{"compound": "tungsten diphosphide", "space_group": "#194", "method": "PBEsol", "formation energy [eV per atom]": -0.37}
{"compound": "Ag2Cu2OS", "space_group": "Cmm2", "method": "PBE", "formation energy [eV per atom]": -0.20}
{"compound": "Mg₈Fe₃Sn", "space_group": "#185", "method": "PBE", "formation energy [eV per atom]": 0.19}
{"compound": "Cd₂Zn₆S₇Se", "space_group": "#156", "method": "PW91", "remark": "doubtful: it includes the strain energy of another functional's geometry", "formation energy [eV per atom]": -0.74}
{"compound": "LaPd₂Si₃", "space_group": "#191", "method": "r2SCAN", "formation energy [eV per atom]": -0.64}
{"compound": "SnTiSe4", "space_group": "P-3m1", "method": "PBE", "remark": "doubtful: it includes the strain energy of another functional's geometry", "formation energy [eV per atom]": -0.46}
{"compound": "NbSnS₂Se₂", "space_group": "#156", "method": "MACE-MPA-0 (machine-learned potential)", "remark": "doubtful: it includes the strain energy of another functional's geometry", "formation energy [eV per atom]": -0.57}
{"compound": "CuPb₂Sn₂", "space_group": "#37", "method": "PBEsol+D3(BJ)", "remark": "doubtful: it includes the strain energy of another functional's geometry", "formation energy [eV per atom]": 0.06}
{"compound": "Cu₂SnBi", "space_group": "#187", "method": "PBE", "formation energy [eV per atom]": 0.04}
{"compound": "EuCr₄Tl₈", "space_group": "#139", "method": "PBE+U", "formation energy [eV per atom]": 0.34}
{"compound": "lithium metatantalate", "space_group": "#127", "method": "AM05", "formation energy [eV per atom]": -2.67, "observed": "LiTaO3 (hexagonal, R3c): formation enthalpy -1419.2 kJ/mol (298 K)"}
{"compound": "BiSbSe3", "space_group": "Cm", "method": "r2SCAN+D3(BJ)", "formation energy [eV per atom]": -0.36}